Crystal; Symmetry; Case; Functional; Remark; Surface energy [J/m2]
Na2BeSiSe4; Pc; (010) surface; r2SCAN; -; 0.2
Mo1 O6 W1 (10-10); P3m1; -; r2SCAN; may be polar; 2.0
hafnium titanate (1 2 0); P2/c; -; r2SCAN; -; 1.4
V5S8; C2/m; (100) surface; r2SCAN; -; 0.4
Al9 Co3 Y2 (0 0 1); Cmcm; non-spin-polarized; r2SCAN; -; 1.8
Ag1 Cs1 Te1 (0001); R-3; -; r2SCAN+rVV10; perhaps lowered by a distortion; 0.3
Ga1 I4 In1 (2 1 0); Pnna; -; r2SCAN+rVV10; -; 0.2
Be1 I4 Sr1 (1 1 0); I41/amd; -; r2SCAN+rVV10; -; 0.2